antifluorite Mg2Ge [Fm-3m] by WC → volume 22 Å³ per atom
InGa5Sb2As4 [Pm] by PET-OMAD-S (machine-learned potential) → bulk modulus 54 GPa
B8N7P [Pm], +0.8% strain applied along the [010] axis by DFT-PBEsol → theoretical smallest direct gap 0.381 eV
InGaNAs [P3m1] by DFT-PBE → lowest optical phonon at the zone centre (negative if imaginary) 47.61 cm⁻¹